Calculated properties

We ran r²SCAN, against HSE06's band edges on a N dopant on an O site in barium strontium oxide BaSrO2 [R-3m, #166] and found that its defect's donor level, below the conduction-band bottom is 2.67 eV, its defect's acceptor level, above the valence-band top is 2.47 eV and its depth of N's deepest level is 1.53 eV. We ran r²SCAN on the (0001) surface of Nb3C2HS [P-3m1] and found that its work function is 6.2 eV. When Bi3KLi2Pt2Rh2Te2Zr3 [P-4m2, #115] is calculated with HSE, the calculated band gap is 0.1 eV. We ran r²SCAN+rVV10 on Bi4TeI [P-3m1] and found that its density is 8.10 g/cm³, its energy above competing phases is 20 meV/atom, its cohesive energy is 2.54 eV/atom and its states at Fermi level is 0.08 per eV per atom.